PET-OMat-S (machine-learned potential) predicts that tetragonal Cu2ZnSnS4 (P-42m, no. 111) has a total-energy difference E − E_I-4 of 2.20 meV/atom.
rev-vdW-DF2 predicts that AlPS4 (P222) has a total-energy difference E − E_I-4 of 25.13 meV/atom.